compound & space group & functional & result \\
\hline
brannerite-type CdV2O6 & C2/m & DFT (r2SCAN) & mean Bader basin volume V_Bader of Cd 14.0 Å³; mean Bader basin volume V_Bader of V 6.6 Å³; mean Bader basin volume V_Bader of O 13.3 Å³ \\
HfScN₂ & #123 & DFT (r2SCAN) & mean Bader basin volume V_Bader of Sc 8.7 Å³; mean Bader basin volume V_Bader of Hf 11.0 Å³; mean Bader basin volume V_Bader of N 13.0 Å³ \\
PuTh₂S₃ & #12 & DFT (r2SCAN) & mean Bader basin volume V_Bader of Th 22.9 Å³; mean Bader basin volume V_Bader of Pu 21.0 Å³; mean Bader basin volume V_Bader of S 23.9 Å³ \\
Re₃FeLa₅O₁₆ & #2 & r²SCAN+U & mean Bader basin volume V_Bader of La 17.8 Å³; mean Bader basin volume V_Bader of Fe 9.1 Å³; mean Bader basin volume V_Bader of Re 9.8 Å³; mean Bader basin volume V_Bader of O 12.4 Å³ \\
FeAsO₄ & #74 & r²SCAN+U & mean Bader basin volume V_Bader of Fe 7.6 Å³; mean Bader basin volume V_Bader of As 7.7 Å³; mean Bader basin volume V_Bader of O 15.0 Å³ \\
RhTa₂S₆ & #12 & r²SCAN+rVV10 & mean Bader basin volume V_Bader of Rh 16.8 Å³; mean Bader basin volume V_Bader of Ta 11.6 Å³; mean Bader basin volume V_Bader of S 22.2 Å³ \\
ZnCdTl₂Br₆ & #1 & r²SCAN+rVV10 & mean Bader basin volume V_Bader of Tl 32.3 Å³; mean Bader basin volume V_Bader of Cd 18.9 Å³; mean Bader basin volume V_Bader of Zn 13.4 Å³; mean Bader basin volume V_Bader of Br 36.5 Å³ \\
WMoTeSe3 & P3m1 & r²SCAN+rVV10 & mean Bader basin volume V_Bader of W 14.6 Å³; mean Bader basin volume V_Bader of Mo 14.7 Å³; mean Bader basin volume V_Bader of Te 28.0 Å³; mean Bader basin volume V_Bader of Se 24.6 Å³ \\
SnNd₂S₅ & #55 & DFT (r2SCAN) & mean Bader basin volume V_Bader of Nd 18.3 Å³; mean Bader basin volume V_Bader of Sn 14.9 Å³; mean Bader basin volume V_Bader of S 25.1 Å³ \\
HgLaSi & #63 & DFT (r2SCAN) & mean Bader basin volume V_Bader of La 23.2 Å³; mean Bader basin volume V_Bader of Hg 29.0 Å³; mean Bader basin volume V_Bader of Si 22.4 Å³ \\
C₃H₆N₈O₃ & #14 & r²SCAN+rVV10 & mean Bader basin volume V_Bader of C 6.9 Å³; mean Bader basin volume V_Bader of H 2.4 Å³; mean Bader basin volume V_Bader of O 13.9 Å³; mean Bader basin volume V_Bader of N 12.4 Å³ \\
AlEuNaH₆ & #216 & DFT (r2SCAN) & mean Bader basin volume V_Bader of Na 9.0 Å³; mean Bader basin volume V_Bader of Eu 19.5 Å³; mean Bader basin volume V_Bader of Al 4.2 Å³; mean Bader basin volume V_Bader of H 10.7 Å³ \\